Calculated properties

GW (G₀W₀@PBE) predicts that ordered AlP<sub>0.5</sub>Sb<sub>0.5</sub> (space group R3m, #160) has a computed VBM–CBM gap of 1.22 eV. HSE06@PBE predicts that ordered Hf<sub>0.25</sub>Zr<sub>0.75</sub>O<sub>2</sub> (space group P-4m2, #115) (-0.75% equibiaxial strain in (001)) has a computed VBM–CBM gap of 6.20 eV.